According to WC, the (11-20) surface of Tl2CrF6 in P-3m1 (8.7 Å film) has a magnetization M of 0.22 μB/atom. According to DFT-LDA, SnCoCu4SiS7 in No. 1 (remark: not the ground state) has a magnetization M of 0.21 μB/atom. According to HISS, the Li3SbNi2O6(010) surface in No. 12 (13.4 Å film) has a magnetization M of 0.33 μB/atom. At the PBEsol+SOC level, the Fe-Pt compound FePt2 in No. 141 shows a magnetization M of 1.18 μB/atom.